Simulation summary

When Cu₄CoGe₂S₇ (space group C2, No. 5) (at 300 K) is calculated with r²SCAN, the phonon thermal conductivity in the a direction inside one 100 nm grain is 3.0 W m⁻¹ K⁻¹, the κ_L along b in a single 100 nm grain is 3.2 W m⁻¹ K⁻¹ and the κ_L along c in a single 100 nm grain is 3.1 W m⁻¹ K⁻¹.
When BaZnBe2(BO3)2F2 (space group P-3) is calculated with r²SCAN, the phonon cut-off frequency ν_max is 1381 1/cm, the highest zone-center longitudinal optical phonon frequency is 1381 1/cm, the mean phonon frequency is 519 1/cm, the Θ_D from the first moment of the phonon DOS is 996 K, the max. phononic bandgap width is 231 1/cm and the zero-point energy is 96.6 meV per atom.
When hole carriers in LiC₅H₃O₂N₄·2H₂O (space group P1, No. 1) is calculated with HSE06 + SOC (remark: The holes are so heavy that they may hop rather than move in bands, which the calculation assumes), the S at carrier concentration 1e+18 cm⁻³ and T = 300 K is 720 uV/K, the S at carrier concentration 1e+19 cm⁻³ and T = 300 K is 522 uV/K, the S at carrier concentration 1e+20 cm⁻³ and T = 300 K is 326 uV/K and the S at carrier concentration 1e+21 cm⁻³ and T = 300 K is 142 uV/K.
When triplite manganese(II) phosphate fluoride is calculated with r²SCAN+U, the magnetic moment per atom is 0.00 Bohr magnetons per atom.
When Rb3KNa2Bi2 (space group P3m1) is calculated with r²SCAN+rVV10, the root-mean-square displacement of bismuth along the c axis at 298 K is 0.152 angstrom and the u_rms of Bi perpendicular to c at 298 K is 0.136 angstrom.
When Mg₂NiO₃ (space group P3̄m1, No. 164) is calculated with r²SCAN+U and HSE06, the static dielectric constant κ is 10.2.
When hole carriers in Ag₂HfF₆ (space group P6̄2m, No. 189) is calculated with r²SCAN + SOC (remark: The holes are so heavy that they may hop rather than move in bands, which the calculation assumes), the S at carrier concentration 1e+18 cm⁻³ and T = 900 K is 926 uV/K, the S at carrier concentration 1e+19 cm⁻³ and T = 900 K is 728 uV/K, the S at carrier concentration 1e+20 cm⁻³ and T = 900 K is 530 uV/K and the S at carrier concentration 1e+21 cm⁻³ and T = 900 K is 333 uV/K.
We ran r²SCAN on Ba₂ZrO₄ (space group Pbam, No. 55) and found that its calculated electronic band gap is 3.50 eV.
When InAlS₃ (space group Cmc2₁, No. 36) (at 300 K) is calculated with r²SCAN+rVV10, the lattice thermal conductivity κ_L in the a direction is 4.5 W m⁻¹ K⁻¹, the lattice thermal conductivity along [010] is 1.1 W m⁻¹ K⁻¹ and the c-axis lattice thermal conductivity is 4.5 W m⁻¹ K⁻¹.
We ran HSE06 + SOC on holes in MgHg2Cd2Te5 (space group I-4m2) and found that its S at carrier concentration 1e+18 cm⁻³ and T = 300 K is 448 uV/K, its S at carrier concentration 1e+19 cm⁻³ and T = 300 K is 262 uV/K, its S at carrier concentration 1e+20 cm⁻³ and T = 300 K is 107 uV/K and its S at carrier concentration 1e+21 cm⁻³ and T = 300 K is 26 uV/K.
When Ba₄TeSe₃ (space group Pmmm, No. 47) (at 600 K) is calculated with r²SCAN+rVV10, the heat-carrier mean free path (median) is 14 nm, the median group velocity of heat-carrying phonons is 1.7 km s⁻¹ and the median lifetime of heat-carrying phonons is 7.5 ps.
We ran r²SCAN + SOC on Ga2SeS2 (space group Imm2) (remark: The undoped crystal's own electrons and holes change the coefficient by 10 μV/K or more up to 10¹⁸ per cm³ at 900 K, and the second set's often at heavier doping and lower temperature too. Those values hang on the gap, and on giving electrons and holes the same relaxation time. r2SCAN usually makes a gap too narrow. HSE06 gives these bands a gap of 1.66 eV) and found that its Seebeck coefficient S_a of the undoped material at 600 K is -151 uV/K, its Seebeck coefficient S_a of the undoped material at 900 K is -77 uV/K, its S_b (undoped, 600 K) is -843 uV/K, its S_b (undoped, 900 K) is -615 uV/K, its Seebeck coefficient along c at zero doping and T = 600 K is -895 uV/K and its Seebeck coefficient along c at zero doping and T = 900 K is -651 uV/K.